{"compound": "monoclinic PtS2Cl2", "space_group": "#12", "method": "HISS", "calculated band gap [eV]": 1.82}
{"compound": "rhombohedral Sc2In2YN5", "space_group": "#160", "method": "MN12-SX", "calculated band gap [eV]": 2.33}
{"compound": "tetragonal BeMgZn2S4", "space_group": "#111", "method": "MS2", "calculated band gap [eV]": 3.40}
{"compound": "cubic Ra2ZrSnO6", "space_group": "#225", "system": "(001)-plane biaxial strain: -1%", "method": "HSE06", "calculated band gap [eV]": 5.65}
{"compound": "tetragonal barium tungstate", "method": "BLYP", "calculated band gap [eV]": 4.82}
{"compound": "orthorhombic SnHg2Se2Te", "space_group": "#44", "method": "MGGAC", "calculated band gap [eV]": 0.00}
{"compound": "rhombohedral Sb", "space_group": "R-3m", "method": "SG4", "calculated band gap [eV]": 0.00, "measured": "Sb (amorphous): band gap = 0.1 eV"}
{"compound": "tetragonal LuScTe", "space_group": "#129", "method": "HSE06", "calculated band gap [eV]": 0.00}
{"compound": "rhombohedral bismuth", "system": "uniaxial strain ∥ [1-100]: +3%", "method": "r²SCAN+rVV10", "calculated band gap [eV]": 0.00, "measured": "unstrained Bi (R-3m): smallest direct gap = 0.01 eV (semimetal, gap at L point, approximate)"}
{"compound": "rhombohedral Ga4Al3PAs6", "space_group": "#160", "system": "uniaxial strain ∥ [0001]: -1.5%", "method": "DD-r²SCANH", "calculated band gap [eV]": 1.84}
{"compound": "cubic Ti6AlGaC2", "space_group": "#225", "method": "HSE06", "calculated band gap [eV]": 0.00}
{"compound": "triclinic As2OS2", "space_group": "#1", "method": "HSE06+D3(BJ)", "calculated band gap [eV]": 1.67}